{"formula": "MoO2Cl2 adsorbed on the clean NiAl(110) surface", "case": "molecular adsorption, coverage 1.08 nm⁻²", "xc": "rev-vdW-DF2", "shortest bond from adsorbate Mo to surface Ni [Å]": 2.26}
{"formula": "MoO2Cl2 on bare NiSi(010), Miller indices referred to the Pnma cell with b as the short axis", "case": "molecular adsorption, coverage 0.89 nm⁻²", "xc": "r2SCAN+rVV10", "remark": "the thin slab distorts; the surface is metastable, as it has a lower form", "shortest bond from adsorbate Mo to surface Ni [Å]": 2.62, "shortest bond from adsorbate Mo to surface Si [Å]": 2.56, "shortest bond from adsorbate Cl to surface Ni [Å]": 2.29, "shortest bond from adsorbate Cl to surface Si [Å]": 2.17, "shortest bond from adsorbate O to surface Si [Å]": 1.66, "largest change in Mo-Cl bond length on adsorption [Å]": 0.399}